{"compound": "pristine NiSi(010) in the Pnma setting with b as the smallest lattice parameter", "system": "surface Si atom (bonded to 4 Ni and Si, and to O of the adsorbate; level with the adsorbate-free surface's top heavy atom) beside intact adsorbed Cr(CO)6, coverage 0.89 per nm²", "method": "r2SCAN+rVV10", "remark": "the thin slab distorts; the surface is metastable, as it has a lower form; at best metastable, as a reacted form is lower", "smallest bonded Si–Ni distance [angstrom]": 2.26, "longest Si–Ni bond [angstrom]": 2.40, "silicon–silicon bond length [angstrom]": 2.51, "surface–adsorbate Si–O bond length [angstrom]": 1.68}
{"compound": "Ir(111), with a quarter layer of O in fcc hollows (2×2)", "system": "Cl atom (bonded to Ir of the surface) of reacted WOCl4 (split into Cl3OW (on Ir and O) and Cl (on Ir)), coverage 0.98 per nm²", "method": "r2SCAN on r2SCAN+rVV10 geometries", "remark": "other products may be lower", "ground-state q_Bader(Cl) [e]": -0.38, "Q_Bader of Cl (final state, incl. core-hole charge) [e]": 0.06, "increase in the adsorbate's Bader electron population with the core hole (an overestimate of the charge transfer)": 0.64}
{"compound": "gaseous AlCl(PH3)", "system": "name: chloro(phosphine)aluminium", "method": "binary-encounter-Bethe (BEB) theory on G0W0 levels//ωB97X-D3(BJ)", "remark": "not checked against measurements", "total EI cross section (10 eV) [Å²]": 0.488, "total EI cross section (12 eV) [Å²]": 1.37, "total EI cross section (15 eV) [Å²]": 3.43, "total EI cross section (20 eV) [Å²]": 6.72, "total EI cross section (30 eV) [Å²]": 10.5, "total EI cross section (50 eV) [Å²]": 12.6}
{"compound": "reaction Ru(EtCp)2* → Ru(cyclo[C(CH2CH3)CCHCHCH])(EtCp)* + H* on Ru(10-15) precovered with 1.2 (EtCp) per nm²", "system": "1.69 nm² cell", "method": "RPBE//rev-vdW-DF2", "remark": "an adsorbate's ring lies on the surface, and has nearly left its metal; an adsorbed state may be short-lived; the reactant is unbound in this method, so this means little", "energy barrier for the surface reaction from the adsorbed initial state [eV]": 0.87}
{"compound": "hydroxylated hexagonal La2O3(0001), with 10.0 OH per nm²", "system": "reaction O-H* + O-AlMe2* → (O)2AlMe* + CH4 (later ligand exchange; following O-H* + AlMe3 → O-AlMe2* + CH4; the grafted Al is bonded to one O and one OH of the surface), 1.20 nm² cell", "method": "RPBE//r2SCAN+rVV10", "remark": "not checked against measurements", "reaction energy to the separated products at the best site found [eV]": -1.18}
{"compound": "Hf at an Ta site in a-Ta50N32O18", "system": "mean over sites", "method": "DFT-r2SCAN", "remark": "a learned potential made the glass", "Hf Bader charge [e]": 1.70, "atomic volume of Hf from Bader analysis [Å^3]": 12.1, "μ(Hf) [μB]": 0, "nearest-neighbour distance from Hf [angstrom]": 2.11}
{"compound": "bare (-111) surface of monoclinic ZrO2", "system": "band of the antisymmetric Zr-O stretch of O bonded to Hf and three Zr (mixed with the Zr-O stretch of O bonded to Hf and two Zr; one mode per cell) at the reacting site after the step HfCl3* → HfCl2* + Cl* (earlier: HfCl4 dissociates at its bond to Cl), 1.3 nm² cell", "method": "rev-vdW-DF2", "remark": "the product may have lower forms", "mean bond length ⟨r⟩ of the stretching bonds [angstrom]": 2.348}
{"compound": "aqueous H2O2/F⁻ oxidation of the Si-C bond in Si(OH)F2-CH3 (a SiCOH low-k cluster model)", "system": "3 further explicit waters, etchant at 1 mol/L, its parts already together, multistep oxidation", "method": "r2SCAN-D4/SMD//B3LYP-D4", "remark": "this method missed its lab check", "free energy of activation ΔG_act (25 °C, max. rise from reactants or any prior minimum) [kJ/mol]": 69.4, "log₁₀(k_TST/s⁻¹) per bond (25 °C, [preassociated etchant] = 1 M)": 0.6}
{"compound": "reactant complex of the gas-phase abstraction Mo((CH3)3CN)2Cl2 + H → Mo(CH3C(CH2)(CH3)N)((CH3)3CN)Cl2 + H2", "system": "doublet", "method": "ωB97X-D3(BJ)", "entropy difference ΔS vs. free reactants (298 K, 1 bar) [J/(mol K)]": -65.5, "Hirshfeld fragment charge (first reactant) [e]": -0.03, "net spin population on the first reactant fragment": 0.07}
{"compound": "α-cristobalite SiO2(101) with 4.9 F atoms per nm²", "system": "ligand transfer F* + SiF2Cl2 → Cl* + SiF3Cl, which hands Cl to a top Si atom (originally bonded to 3 O and 1 F), 1.63 nm² cell", "method": "r2SCAN+rVV10", "remark": "not checked against measurements", "adsorption energy of the unreacted molecule (negative = exothermic) [eV]": -0.36, "ΔE_r from isolated reactants to desorbed products [eV]": -0.02, "final-state energy before desorption, relative to the separated reactants [eV]": -0.23, "desorption energy of the volatile product [eV]": 0.21}
{"compound": "amorphous In2O3", "system": "O atom (bonded to 4 In; 2.83 Å from the defect) at an O vacancy holding one H (charge +1; as H on metal; the missing O was bonded to 4 In; nearest metals In at 2.1 Å, In at 2.1 Å, In at 2.4 Å, In at 2.5 Å and In at 3.5 Å)", "method": "DFT-r2SCAN", "remark": "such values missed their lab check; a learned potential made the glass", "C_Q (e²qQ/h) of ¹⁷O [MHz]": 1.33, "η (EFG)": 0.52}
{"compound": "amorphous Ga-Zn oxide (Ga:Zn = 1:1)", "system": "Zn atom (neighbours O at 1.97, 2.07, 2.08 and 2.22 Å; H at 1.65 Å; nearest metal Zn at 2.97 Å; 1.65 Å from the defect) at interstitial H (charge -1; as H on metal; nearest metals Zn at 1.7 Å, Zn at 1.8 Å, Ga at 3.0 Å, Ga at 3.1 Å and Ga at 3.1 Å)", "method": "DFT-r2SCAN", "remark": "not checked against measurements; a learned potential made the glass; usually not the lowest form at this charge; without the cell's charged background, about 0.2 eV higher per unit of positive charge; with the core hole its sign may differ", "Zn 1s BE shift (initial state only) vs. mean Zn BE of the defect-free film [eV]": -0.21, "initial-state contribution to the Zn 1s binding energy shift, referenced to the same atom with no defect present [eV]": -0.40}
{"compound": "H_i in a-In-Sn-Zn-O (In:Sn:Zn = 1:1:1)", "system": "mean over 3 sites with 1 In + 2 Zn around the hydroxyl's O, Fermi level at the conduction band minimum, against ½H2", "method": "DFT-HSE06", "remark": "a learned potential made the glass; not checked against measurements", "formation energy in charge state +1 [eV]": -1.07}
{"compound": "ordered Hf0.5Zr0.5O2", "space_group": "P-1, no. 2", "system": "Se_{O}, an ordered alloy, on the 2i site with 1 Hf + 2 Zr + 1 O neighbours at a mean 2.20 Å", "method": "DFT-r2SCAN", "remark": "this charge state isn't settled", "shortest Se–Hf bond length, q = -2 [angstrom]": 2.44, "off-center distance of the Se dopant, charge state -2 [angstrom]": 1.24}
{"compound": "a free-standing (10-10) film of 6 cation layers cut from wurtzite (P63mc) AlN", "system": "3×2 cell, bare, doped with 1 Lu for Al per 92 Å² cell, dopants in the second cation layer", "method": "r2SCAN+rVV10", "remark": "not checked against measurements", "solution energy (taking up rock-salt LuN and giving off wurtzite AlN) [eV per Lu]": 1.452, "doping-induced change in the vacuum level difference (dopant-side surface minus opposite surface) [eV]": -0.20}
{"compound": "α-quartz GeO2", "space_group": "P3121", "system": "interstitial Sn, in the lowest form on its migration path", "method": "DFT-r2SCAN", "remark": "not checked against measurements", "lowest eigenvalue of the elastic dipole tensor in charge state +2, with the Fermi level at the VBM (positive for lattice expansion) [eV]": 1.6, "intermediate principal value of the force dipole tensor (elastic dipole, positive for dilation of the crystal) in the +2 charge state, E_F at the valence band top [eV]": 5.4, "largest principal value of the elastic dipole tensor in charge state +2 with the Fermi level at the VBM (positive for lattice expansion) [eV]": 13.2}
{"compound": "C at the coincidence interface of Cu(111) with C-terminated 3C-SiC(-1-1-1)", "system": "one solute atom per 0.72 nm², matched at 13:9 surface cells, rotated by 13.9°, SiC strained by -1.4% and -1.4%", "method": "RPBE", "remark": "the same calculation in r2SCAN missed its lab check; an idealized interface, with no sites tried inside the SiC", "ΔW_sep per solute atom (Rice-Wang), solute on the Cu fracture surface, negative for embrittlement [eV]": 0.41}
{"compound": "cubic yttrium(III) oxide", "space_group": "Ia-3, no. 206", "system": "Ca_{Y}-H_{i}, charge 0, on the Y site with 6 O at 2.28 Å", "method": "DFT-r2SCAN", "remark": "such values missed their lab check", "initial-state shift in O 1s core-electron binding energy (ΔCEBE) from its perfect-crystal value, for a single atom 1.4 Å from the defect center [eV]": 1.68, "initial-state shift in O 1s core-electron binding energy (ΔCEBE) from its perfect-crystal value, for a single atom 2.2 Å from the defect center [eV]": -0.27, "initial-state shift in O 1s core-electron binding energy (ΔCEBE) from its perfect-crystal value, for a single atom 2.3 Å from the defect center [eV]": -0.28, "initial-state O 1s core-level binding-energy shift relative to the perfect crystal (single atom 2.9 Å from the defect center, lower value of the 2 inequivalent sites at that distance) [eV]": -0.32, "initial-state O 1s core-level shift (CLS, binding-energy scale) from pristine bulk for one atom in the shell 2.9 Å from the defect center, higher in value of the shell's 2 site classes [eV]": -0.20, "initial-state shift in O 1s core-electron binding energy (ΔCEBE) from its perfect-crystal value, for a single atom 3.0 Å from the defect center [eV]": 0.26}
{"compound": "gaseous MoH(BH2NC(CH3)3)((CH3)3CN)(N(CH3)2)2", "method": "ωB97X-D3(BJ)", "remark": "a species has a lower, rearranged form", "permanent dipole moment [D]": 2.90}
{"compound": "(0001) surface of β-Si3N4 covered with NH2 (6.0 nm⁻²) and NH (6.0 nm⁻²)", "system": "reaction N-SiMe(NMe2)2* + NH3 → N-SiMe(NH2)(NMe2)* + HNMe2 (co-reactant's ligand exchange; following N-H* + SiMe(NMe2)3 → N-SiMe(NMe2)2* + HNMe2; the grafted Si is bonded to one NH of the surface), 1.50 nm² cell", "method": "r2SCAN+rVV10", "saddle-point distance R(H···N) of the bond formed in the reaction [angstrom]": 1.27, "saddle-point distance R(Si···N) of the bond formed in the reaction [angstrom]": 1.99, "TS bond length of the scissile N-H bond [angstrom]": 1.30, "TS bond length of the scissile Si-N bond [angstrom]": 1.95, "transition-state ν_imag (lower bound) [1/cm]": 1177}
{"compound": "the gas-phase dissociative ionization e⁻ + Ga(NMe2)2 → Ga(NMe2) + NMe2⁺ (rearranged) + 2 e⁻", "method": "r2SCAN-D4//ωB97X-D3(BJ)", "remark": "not checked against measurements", "thermochemical threshold at 0 K [eV]": 7.03}
{"compound": "mono-Cl-terminated Ge(100)-(2×1) (one Cl bonded to each dimer atom)", "system": "etch step Br(g) → Br (on the site's own Ge), with none of the surface's bonds parted (the first reaction of Br• near the Ge-Ge dimer bond of (*Ge)2(*GeCl)GeCl), 1.28 nm² cell", "method": "r2SCAN+rVV10", "remark": "this method missed its lab check on barriers; a barrierless path may exist; another bond may react more easily; its electronic state is in doubt; semilocal DFT tends to lower or remove radicals' barriers; the etchant has already bound at the start; the saddle may be that of another motion; without the halogen atom's spin-orbit coupling", "apparent activation barrier relative to the separated reactants [eV]": -0.86}
{"compound": "tetragonal (P42/nmc) Hf0.5Zr0.5O2 with Sr on 3.12% of the cation sites and W on 3.12% of the cation sites", "system": "stress-free, one quasi-random Hf15Zr15SrWO64 cell", "method": "r2SCAN+rVV10", "Q_Bader(Sr), mean [e]": 1.59, "Q_Bader(Hf), mean [e]": 2.74, "Q_Bader(Zr), mean [e]": 2.70, "Q_Bader(W), mean [e]": 3.09, "Q_Bader(O), mean [e]": -1.35}
{"compound": "HBr adsorbed on Si-terminated tetragonal WSi2(112) precovered with 6.4 Br per nm²", "system": "1.24 nm² cell", "method": "rev-vdW-DF2", "remark": "this method missed its lab check on clean surfaces; the surface itself rearranges; the layer has a lower arrangement that the search missed", "chemisorption or physisorption energy (negative if bound) [eV]": -0.23, "ΔΔE_ads vs. clean surface (positive = weaker binding) [eV]": 0.07}